First-principles data

| Compound | System | Functional | Remark | Result |
|---|---|---|---|---|
| Si vacancy near the interface of nitrided SiO2 on Si(110) | site with 4 bonded Si neighbours, 8.4 Å into Si from interface 1 | HSE06 | one site in one model; one charge is only metastable; this method missed its lab check | +2/+1 CTL with respect to the VBM of Si -0.08 eV; E_CBM(Si) − ε(+2/+1) 1.20 eV; thermodynamic charge-state transition energy (+2/+1) measured from the valence band top of amorphous SiO2 3.40 eV; depth of the (+2/+1) defect level below the conduction band edge of amorphous SiO2 4.08 eV |
| substitutional Pt on the Si site near the Si(001) surface covered with Si4O5N2 | located in Si, interface 1 at a distance of 3.4 Å | HISS | one site in one model; one charge is only metastable | +2/+1 CTL with respect to the VBM of Si -0.25 eV; -1/-2 CTL with respect to the VBM of Si 1.54 eV |
| Se-substituted N dangling bond (two Si neighbours) near the Si2N2O/Si(001) interface | 0.4 Å deep in a-Si2N2O, measured from interface 1 | TASK | one site in one model; one charge is only metastable; a nearby site is lower; a lower state of another sort isn't counted; the same calculation in HSE06 missed its lab check | +2/+1 CTL with respect to the VBM of Si -0.35 eV; +2/0 CTL with respect to the VBM of Si -0.43 eV |
| silicon vacancy close to the Si(111)/Si3N4 interface | site with 4 bonded Si neighbours, 4.6 Å into Si from interface 1 | HISS | one site in one model; a nearby site is lower; a lower state of another sort isn't counted; the same calculation in HSE06 missed its lab check | +1/0 CTL with respect to the VBM of Si 0.31 eV; 0/-1 CTL with respect to the VBM of Si 0.96 eV |